First-principles data

transition-state theory on ωB97M-V//r²SCAN+rVV10 gives the reaction Ru(EtCp)* + H2 → RuH(EtCp)* + H* (with that H on an atom that held the fragment) on amorphous Al2O3 at 7.2 OH·nm⁻² bearing the O-Ru(EtCp)* species left when Ru(EtCp)(dmpd) reacts with O-H* and loses its dmpd ligand as Hdmpd (supercell area 1.11 nm², p_gas = 10 Pa) (remark: not checked against measurements; one patch of a glass that a learned potential made; the slab has a lower form) a common logarithm of the rate coefficient for the reverse process (per second) at 250 °C of 6.8.
transition-state theory on HSE06-D3(BJ)//r²SCAN+rVV10 gives the reaction Ru(tmm)(CO)3 → RuC7H6O3* (in which the surface's O-H bond parts; Ru(tmm)(CO)3 = tricarbonyl(trimethylenemethane)ruthenium) at a full inhibitor layer of butanethiol (bound by BuSH + OH* → C4H9S* + H2O; 5.8 per nm²), less one molecule per cell, on hydroxylated hexagonal La2O3(0001), with 10.0 OH per nm² (1.20 nm² cell, gas at 10 Pa) (remark: not checked against measurements; a higher saddle may lie on the way; an unconfirmed saddle; other bonds change too; the slab has a lower form; the surface has many forms, and lower ones may exist; with estimated vibrations) a common logarithm of the rate coefficient for the reverse process (per second) at 250 °C of 11.3.
transition-state theory on r²SCAN+rVV10 predicts that the reaction SiH3(NSi2H6) → SiH3* + NSi2H6* at a full inhibitor layer of aniline (bound by aniline → C6H6N* + ½ H2; 2.7 per nm²) on bare W(110) slab (supercell area 1.48 nm², p_gas = 10 Pa) (remark: not checked against measurements; an unconfirmed saddle; other bonds change too; the true top may be higher; with estimated vibrations) has a common logarithm of the rate coefficient for the reverse process (per second) at 250 °C of 9.0 and a log10(forward TOF / s⁻¹) at 250 °C, without the back reaction of 4.3.
transition-state theory on optB88-vdW//r²SCAN+rVV10 gives the reaction RuO4 → RuO3* + O* at a full inhibitor layer of (dimethylamino)dimethyl(octyl)silane (bound by SiMe2(nOct)(NMe2) → SiC12H28N* + ½ H2; 1.1 per nm²) on clean (100) surface of TiN (supercell area 1.78 nm², p_gas = 10 Pa) (remark: not checked against measurements; from a constrained structure, not a true saddle; other bonds change too; with estimated vibrations) a common logarithm of the rate coefficient for the reverse process (per second) at 250 °C of 11.3 and a log10 of the reaction probability per impingement at T = 250 °C of 0.0.
transition-state theory on rev-vdW-DF2//r²SCAN+rVV10 gives the reaction C2H5O* + H2O → EtOH + OH* at a full inhibitor layer of ethanol (bound by EtOH → C2H5O* + H*; 5.1 per nm²) on bare C54-TiSi2(001) (1.57 nm² cell, gas at 10 Pa) (remark: r2SCAN+rVV10 missed its lab check on layers' densities and losses; a barrierless path may exist; other bonds change too; the reference surface relaxed to a lower form; the saddle may be that of another motion; the slab has a lower form; the surface rearranged as it relaxed) a common logarithm of the rate coefficient for the reverse process (per second) at 250 °C of 11.5.
transition-state theory on HSE06-D3(BJ)//r²SCAN+rVV10 predicts that the reaction O-H* + MoCl5 → O-MoCl4* + HCl at a full inhibitor layer of bis(dimethylamino)dimethylsilane (bound by SiMe2(NMe2)2 + H* → SiC4H12N* + C2H7N; 2.0 per nm²) on a-MoO3 with 4.1 OH/nm² (Mo native oxide model) (supercell area 1.46 nm², p_gas = 10 Pa) (remark: not checked against measurements; from a constrained structure, not a true saddle; its electronic state is in doubt; one patch of a glass that a learned potential made; with estimated vibrations) has a common logarithm of the rate coefficient for the reverse process (per second) at 400 °C of 11.5 and a log10 of the reaction probability per impingement at T = 400 °C of -4.1.
transition-state theory on rev-vdW-DF2//r²SCAN+rVV10 predicts that the reaction [C8H17O3P]H* + MoO2Cl2 → [C8H17O3P]MoO2Cl* + HCl at a full inhibitor layer of octylphosphonic acid (bound by OctPO3H2 + OH* → PC8H18O3* + H2O; 4.1 per nm²) on amorphous SiO2 with 4.1 OH/nm² (supercell area 1.45 nm², p_gas = 10 Pa) (remark: not checked against measurements; a chelated product may be lower; an unconfirmed saddle; one patch of a glass that a learned potential made; the slab has a lower form; with estimated vibrations) has a common logarithm of the rate coefficient for the reverse process (per second) at 400 °C of 11.6.
transition-state theory on ωB97M-V//r²SCAN+rVV10 predicts that the reaction NH2* + ethanedithiol → C2H5S2* + NH3 (ethanedithiol = 1,2-ethanedithiol) on amorphous Si3N4 with 4.3 NH2 and 4.3 NH per nm² (1.16 nm² cell, gas at 10 Pa) (remark: r2SCAN+rVV10 missed its lab check on sticking probabilities; its edge-sharing tetrahedra may be unusually reactive; one patch of a glass that a learned potential made; the saddle covers only part of the step; the slab has a lower form) has a common logarithm of the rate coefficient for the reverse process (per second) at 250 °C of 1.8.
transition-state theory on rev-vdW-DF2//r²SCAN+rVV10 gives the reaction [C2H5O]* + Hf(NEtMe)4 → NEtMe* + [C2H5O]Hf(NEtMe)3 (Hf(NEtMe)4 = tetrakis(ethylmethylamido)hafnium) at a full inhibitor layer of ethanol (bound by EtOH + OH* → C2H5O* + H2O; 5.9 per nm²) on amorphous HfO2 with 6.7 OH/nm² (supercell area 1.19 nm², p_gas = 10 Pa) (remark: not checked against measurements; from a constrained structure, not a true saddle; one patch of a glass that a learned potential made; with estimated vibrations) a common logarithm of the rate coefficient for the reverse process (per second) at 250 °C of -9.8 and a log10 of the reaction probability per impingement at T = 250 °C of -33.4.
transition-state theory on optB88-vdW//r²SCAN+rVV10 gives the reaction Ru(tmm)(CO)3 → Ru(tmm)(CO)2* + CO* (Ru(tmm)(CO)3 = tricarbonyl(trimethylenemethane)ruthenium) at a full inhibitor layer of butanethiol (bound by BuSH → C4H9S* + ½ H2; 5.9 per nm²) on bare Cu(100) slab (supercell area 1.01 nm², p_gas = 10 Pa) (remark: not checked against measurements; a higher saddle may lie on the way; a product has no bond to the surface, and might desorb; a surface atom is drawn up, over an unknown barrier; an unconfirmed saddle; with estimated vibrations) a common logarithm of the rate coefficient for the reverse process (per second) at 250 °C of 6.9.
transition-state theory on r²SCAN+rVV10 gives the reaction Si-H* + RuO4 → Si-(RuO4·H)* on Si(100)-(2×1) with one Si–NH2 and one Si–H per dimer and all Si–NH2 sites along the same edge of the row (supercell area 1.18 nm², p_gas = 10 Pa) (remark: this method missed its lab check on sticking probabilities; a lower path may exist; a lower, reacted state exists) a common logarithm of the rate coefficient for the reverse process (per second) at 250 °C of -19.8 and a log10 of the reaction probability per impingement at T = 250 °C of 0.0.
transition-state theory on optB88-vdW//r²SCAN+rVV10 gives the reaction C5H15N2Si* → CH3* + C4H12N2Si* at a full inhibitor layer of tris(dimethylamino)(methyl)silane (bound by SiMe(NMe2)3 → SiC5H15N2* + C2H6N*; 1.3 per nm²) on bare Mo(110) slab (A = 1.54 nm² per cell) (remark: r2SCAN+rVV10 missed its lab check on layers' densities and losses; a higher saddle may lie on the way; the products may lie far above their lowest places; with estimated vibrations) a common logarithm of the rate coefficient for the reverse process (per second) at 250 °C of 8.3.
transition-state theory on optB88-vdW//r²SCAN+rVV10 predicts that the reaction Mo(C6H6)2 → Mo(C6H6)* + C6H6 on amorphous TiO2 with 4.1 OH/nm² (supercell area 1.46 nm², p_gas = 10 Pa) (remark: r2SCAN+rVV10 missed its lab check on sticking probabilities; a lower path may exist; a spin crossing wasn't calculated; its electronic state is in doubt; one patch of a glass that a learned potential made; the saddle covers only part of the step; the saddle may be that of another motion) has a common logarithm of the rate coefficient for the reverse process (per second) at 250 °C of 9.6.
transition-state theory on optB88-vdW//r²SCAN+rVV10 predicts that the reaction [C4H9S]* + MoCl5 → Cl* + [C4H9S]MoCl4 at a full inhibitor layer of butanethiol (bound by BuSH → C4H9S* + H*; 4.4 per nm²) on NiSi(010) (bare, space group Pnma, shortest axis b) (supercell area 1.13 nm², p_gas = 10 Pa) (remark: not checked against measurements; each molecule is taken to wait as the bound ion; from a constrained structure, not a true saddle; other bonds change too; the products lie above the transition state; the slab has a lower form; with estimated vibrations) has a common logarithm of the rate coefficient for the reverse process (per second) at 400 °C of 5.0.
transition-state theory on optB88-vdW//r²SCAN+rVV10 predicts that the reaction MoO2Cl2 → MoOCl2* + O* at a full inhibitor layer of pyridine (bound by pyridine → C5H4N* + ½ H2; 5.2 per nm²) on clean c-TaN(100), distorted (supercell area 1.54 nm², p_gas = 10 Pa) (remark: not checked against measurements; the ideal slab's distortion is peculiar to this cell; the reference layer relaxed to a lower form; with estimated vibrations) has a common logarithm of the rate coefficient for the reverse process (per second) at 400 °C of 1.5.
transition-state theory on ωB97M-V//r²SCAN+rVV10 predicts that the reaction O-H* + Ru(cymene)(chd) → O-Ru(cymene)(chd·H)* (Ru(cymene)(chd) = (1,3-cyclohexadiene)(p-cymene)ruthenium) on amorphous Ta2O5 with 4.7 OH/nm² (supercell area 1.27 nm², p_gas = 10 Pa) (remark: r2SCAN+rVV10 missed its lab check on sticking probabilities; a lower path may exist; one patch of a glass that a learned potential made; other bonds change too; the slab has a lower form) has a common logarithm of the rate coefficient for the reverse process (per second) at 250 °C of 9.0.
transition-state theory on optB88-vdW//r²SCAN+rVV10 gives the reaction Ru(tmm)(CO)3 → C7H5O3Ru* + H* (by C-H scission; Ru(tmm)(CO)3 = tricarbonyl(trimethylenemethane)ruthenium) on bare Rh(111) (0.99 nm² cell, gas at 10 Pa) (remark: r2SCAN+rVV10 missed its lab check on sticking probabilities; its electronic state is in doubt; other bonds change too; r2SCAN+rVV10's magnetism here may be an artefact) a common logarithm of the rate coefficient for the reverse process (per second) at 250 °C of 6.4 and a log10 of the reaction probability per impingement at T = 250 °C of 0.0.
transition-state theory on rev-vdW-DF2//r²SCAN+rVV10 predicts that the reaction Hf(MeCp)2Me(OMe) → C14H19HfO* + H* (by C-H scission; Hf(MeCp)2Me(OMe) = methoxo(methyl)bis(methylcyclopentadienyl)hafnium) on bare Ru(0001) (1.01 nm² cell, gas at 10 Pa) (remark: this method missed its lab check on sticking probabilities; crowded by its periodic images; other bonds change too) has a common logarithm of the rate coefficient for the reverse process (per second) at 250 °C of 5.0 and a log10 of the reaction probability per impingement at T = 250 °C of 0.0.
transition-state theory on rev-vdW-DF2//r²SCAN+rVV10 gives the reaction O-H* + Zr(NMe2)4 → O-Zr(NMe2)3* + HNMe2 (Zr(NMe2)4 = tetrakis(dimethylamido)zirconium) at a full inhibitor layer of aniline (bound by aniline + OH* → C6H6N* + H2O; 2.3 per nm²), less one molecule per cell, on hydroxylated monoclinic ZrO2(-111), with 4.5 bridging OH per nm² (1.33 nm² cell, gas at 10 Pa) (remark: not checked against measurements; other bonds change too; with estimated vibrations) a common logarithm of the rate coefficient for the reverse process (per second) at 250 °C of 12.2 and a log10 of the reaction probability per impingement at T = 250 °C of 0.0.
transition-state theory on optB88-vdW//r²SCAN+rVV10 predicts that the reaction C6H17N2Si* → CH2* + C5H15N2Si* at a full inhibitor layer of bis(dimethylamino)dimethylsilane (bound by SiMe2(NMe2)2 → SiC6H17N2* + ½ H2; 1.2 per nm²) on bare Pt(111) (1.67 nm² cell) (remark: r2SCAN+rVV10 missed its lab check on layers' densities and losses; the products may lie far above their lowest places; with estimated vibrations) has a common logarithm of the rate coefficient for the reverse process (per second) at 250 °C of 1.7.
transition-state theory on r²SCAN+rVV10 predicts that the reaction Ru(tmm)(CO)3 → Ru(tmm)(CO)2* + CO (Ru(tmm)(CO)3 = tricarbonyl(trimethylenemethane)ruthenium) at a full inhibitor layer of butylphosphonic acid (bound by BuPO3H2 → PC4H10O3* + H*; 2.8 per nm²), less one molecule per cell, on w-CoO(0001) with a bridging OH density of 5.7 × 10¹⁴ cm⁻² (Co native oxide model) (supercell area 1.40 nm², p_gas = 10 Pa) (remark: not checked against measurements; a product has no bond to the surface, and might desorb; an unconfirmed saddle; with estimated vibrations) has a common logarithm of the rate coefficient for the reverse process (per second) at 250 °C of 6.3.
transition-state theory on rev-vdW-DF2//r²SCAN+rVV10 gives the reaction MoCl5 → MoCl4* + Cl* at a full inhibitor layer of butanethiol (bound by BuSH → C4H9S* + H*; 3.6 per nm²) on bare CoSi2(111), ending in a Si-Co-Si trilayer (1.10 nm² cell, gas at 10 Pa) (remark: not checked against measurements; a product has no bond to the surface, and might desorb; each molecule is taken to wait as the bound ion; from a constrained structure, not a true saddle; with estimated vibrations) a common logarithm of the rate coefficient for the reverse process (per second) at 400 °C of 11.4.